Computed values

HSE06 on r²SCAN geometries run on InGaZnO4 in a low-density amorphous state at 5.24 g/cm³, O atom (bonded to 2 Ga and 2 Zn; to 1 Ga and 3 Zn without the defect; 2.21 Å from the defect) at an O vacancy (charge +2; the missing O was bonded to 1 In, 1 Ga and 1 Zn; nearest metals In at 1.8 Å, Zn at 2.1 Å, Ga at 2.5 Å, Zn at 2.8 Å and Zn at 3.1 Å) (remark: such values missed their lab check; a learned potential made the glass; includes a lasting rearrangement of the glass) finished: quadrupole coupling C_Q of ¹⁷O = 3.33 MHz